Calculated properties

At the HSE06 level, Y_Zr–La_Zr in monoclinic zirconium oxide (space group No. 14) (charge -1, spin 1/2, about C1 symmetry, nucleus: Zr with 7 O at 2.04 to 2.34 Å, 4.02 Å from the atom with the most spin) (remark: this charge is never the stable one; the isotropic part is numerically unsure by about 3 MHz; the isotropic part lacks core polarization) shows an A(⁹¹Zr) principal value (smallest in magnitude) of -4.62 MHz, a zirconium-91 principal hyperfine coupling (intermediate in magnitude) of -4.66 MHz and an A(⁹¹Zr) principal value (largest in magnitude) of -16.0 MHz.